Crystal, Space group, System, Functional, Remark, ΔEf [eV]
La₆As₂SeS₃, C2/m, "neutral La vacancy defect (Vac_La) (next to 2 As, 3 S and 1 Se), 36-atom cell, from the pure elements", r2SCAN+SOC, doubtful: it includes the strain energy of another functional's geometry, 3.15